r²SCAN predicts that a neutral nitrogen monovacancy (VN) (site 2 of 7) in Ga4Al4N7P (Cm, #8) (32-site supercell) has an average outward displacement of the defect's nearest neighbors of -0.076 Å and a largest displacement of a host atom of 0.264 Å.

r²SCAN gives a neutral indium-on-arsenic antisite defect (InAs) in rock salt InAs (32-site supercell) an average outward displacement of the defect's nearest neighbors of 0.167 Å and a largest displacement of a host atom of 0.167 Å.

r²SCAN predicts that a neutral cadmium-on-mercury antisite defect (CdHg) in Cd2HgSe3 (P21, #4) (24-site supercell) has an average outward displacement of the defect's nearest neighbors of -0.018 Å and a largest displacement of a host atom of 0.023 Å.

r²SCAN predicts that a neutral In vacancy (10-fold site) in CaPd2In7 (I4/mmm) (30-atom cell) has an average outward displacement of the defect's nearest neighbors of -0.059 Å and a largest displacement of a host atom of 0.439 Å.